crystal  symmetry  theory  result
HgGaAl4Se8  F-43m, cubic  DFT (PBEsol)  volume 23 Å³/atom
MnAl3  Pm-3m  DFT (LDA)  density of states within about 0.2 eV of the Fermi level 0.559 states/eV per atom; mean Fermi velocity 4.080 10⁵ m/s; spin polarisation near the Fermi level -39.84 %; largest spin moment on one atom 1.762 μB